Computed values

1. gaseous [Al(OMe)3]2: PBE0-D3(BJ) shortest Al-O distance (centre to ligand) 1.690 Å, longest Al-O distance (centre to ligand) 1.831 Å, intrinsic atomic orbital charge on the central Al 1.43 e, Bader charge on the central Al 2.55 e, distance between the two central atoms 2.768 Å
2. gas-phase abstraction Pt(MeCp)(CH3)3 + CH3 → Pt(MeCp)(CH2)(CH3)2 + CH4: r2SCAN-D4//ωB97X-D3(BJ) (remark: the same calculation in ωB97M-V missed its lab check on activation energies) activation enthalpy at 298 K (from separated reactants, doublet path) 29.3 kJ/mol
3. •Si≡O_3 centre near the Si(001)/SiO₂ interface (model 2), at a depth of 2.6 Å in amorphous SiO₂ from interface 1: TASK (remark: one site in one model; one charge is only metastable; the same calculation in HSE06 missed its lab check) transition level above valence band of Si (0/-1) 1.54 eV
4. substitutional Zn at the Ti site 1.8 Å below the Si-terminated C54-TiSi₂(111) surface, axis convention a < b < c, Zn relaxes away from the substitutional site: BEEF-vdW on rescaled rev-vdW-DF2 geometries (remark: the same calculation in rev-vdW-DF2 missed its lab check on pure metals; the clean surface is partly reconstructed) substitution energy (Zn taken from solid Zn, Ti returned to solid Ti) 2.50 eV, segregation energy (from the like site 4.7 Å deep, negative if this site is favored) -0.94 eV
5. electron-attachment-induced NCO loss from gas-phase SnH₃(NCO) giving SnH₃⁻: r2SCAN-D4//ωB97X-D3(BJ) (remark: not checked against measurements) thermochemical threshold energy at 0 K 1.88 eV
6. ferroelectric o-phase (Pca21) Hf₀.₅Zr₀.₅O₂ (001) layer between two grounded W-terminated WN (0001) contacts, 8 cation planes thick, ordered alloy, NiAs-type WN strained to fit the film, abrupt single-domain model, polarization counted from cubic fluorite, at the interface that the polarization points away from: r2SCAN+rVV10 (remark: not checked against measurements; the electrode is strained by up to 7.2%) distance from the film's outermost cations to the electrode's first plane 2.90 Å, buckling of the electrode's first plane 0.16 Å, Bader charge of the nearer half of the electrode 2.53 e/nm², mean Bader charge of the film's outermost O -1.24 e, greatest height of the film's O beyond its outermost cations 1.22 Å
7. gas-phase dissociative ionization e⁻ + SiCl2(OSiMe3) → SiCl(OSiMe3) + Cl⁺ + 2 e⁻: r2SCAN-D4//ωB97X-D3(BJ) (remark: not checked against measurements) thermochemical threshold energy at 0 K 16.13 eV
8. wurtzite-type Ga₀.₆₇Sc₀.₃₃N(0001) capacitor with Nb-terminated NbN(111) electrodes at zero bias, 8 cation monolayers, alloy ordered with zigzag chains of the minor cation, misfit taken up by straining the rocksalt NbN, atomically abrupt interfaces, no domain walls, numbering starts at the interface with negative polarization charge: r2SCAN+rVV10 (remark: not checked against measurements; the electrode is strained by up to 6.2%) mean cation Bader charge in cation plane 7 1.68 e, mean cation Bader charge in cation plane 8 1.06 e
9. bixbyite In₂O₃, Si interstitial: DFT-r2SCAN distance from the Si atom to its nearest neighbour, O (charge +4) 1.63 Å
10. ZrPtGa in P-62m, r2SCAN structure: HSE06 + Boltzmann transport with a constant mean free path (remark: the same calculation in r2SCAN missed its lab check; so anisotropic that a polycrystal's value can lie far from the mean; numerically unsure, as it hardly conducts in one direction) apparent carrier density from the size of the mean Hall coefficient at 295 K 0.867 ×10²² cm⁻³
11. amorphous InGaZnO_x (In/Ga/Zn molar ratio 1/1/2), O atom (bonded to 2 In and 1 Zn at 1.92 to 2.12 Å), undefected host, quenched structure no. 2: DFT-r2SCAN (remark: such values missed their lab check; a learned potential made the glass) quadrupole coupling C_Q of ¹⁷O 4.25 MHz, field-gradient asymmetry η 0.44
12. Ag in Fm3̄m, pair of substitutional Cu and In atoms on the Ag sublattice, 108-atom host supercell: RPBE on rescaled r2SCAN geometries (remark: the same calculation in r2SCAN missed its lab check on indium's pairs in Cu and Ag) binding energy (of the most stable configuration found, positive if they attract) 0.021 eV
13. CNH₂(a) → CNH(a) + H(a) on the Al-terminated (110) face of Al₃Ti: harmonic transition-state theory on r2SCAN+rVV10//rev-vdW-DF2 (remark: the same calculation in rev-vdW-DF2 missed its lab check on barriers) log10 of the forward rate constant in s⁻¹ (200 °C) 1.6, log10 of the forward rate constant in s⁻¹ (300 °C) 3.7, log10 of the forward rate constant in s⁻¹ (400 °C) 5.1, log10 of the backward rate constant in s⁻¹ (300 °C, per site at unit coverages) 3.8
14. amorphous Al2O3 with 7.2 OH per nm², bis(dimethylamino)dimethylsilane adsorbed, 1.11 nm² cell, gas at 10 Pa: transition-state theory on HSE06-D3(BJ)//r2SCAN+rVV10 (remark: not checked against measurements; one patch of a glass that a learned potential made; the slab has a lower form) log10 of the equilibrium fractional coverage by the intact molecule, ignoring reactions (250 °C) -4.7
15. the reaction Ti(NH3)F4* → Ti(NH3)F3* + F* on N/Ti-terminated TiN(100): optB88-vdW//rev-vdW-DF2 (remark: this method puts whole depositions too far uphill) reaction energy (each species adsorbed separately) 1.08 eV
16. gaseous SnEt3⁻, singlet, anion of: triethyltin: ωB97X-D3(BJ) zero-point energy 5.239 eV